First-principles data

DFT (r2SCAN) predicts that Zr2CSn MAX phase has a DOS near E_F (about ±0.2 eV) of 0.369 states/eV per atom.